Computed values

Q: What does r²SCAN on HSE06 geometries give for a Cr substitutional on Ti in rutile TiO2 (space group P42/mnm) (charge -1, spin 3/2, about D2h symmetry, nucleus: Ti with 6 O at 1.93 to 2.02 Å, 3.54 Å from the atom with the most spin, mean of 4 alike) (remark: hardly checked against measurements for such a metal; in a test radical the isotropic part was over 25% off the all-electron value)?
A: The isotropic ⁴⁷Ti hyperfine coupling a is -0.61 MHz and the axial ⁴⁷Ti hyperfine coupling b (A∥ = a + 2b) is -0.16 MHz.

Q: What does DD-PBE0 on HSE06 geometries give for vanadium (V, which isn't a vacancy) on Ti's site in tetragonal SrTiO3 (space group I4/mcm) (charge -1, spin 1, about C1 symmetry, nucleus: Ti with 6 O at 1.84 to 2.04 Å, 3.85 Å from the atom with the most spin) (remark: hardly checked against measurements for such a metal; some of the distortion may be the host's own)?
A: The isotropic ⁴⁷Ti hyperfine coupling a is 1.41 MHz and the axial ⁴⁷Ti hyperfine coupling b (A∥ = a + 2b) is -0.15 MHz.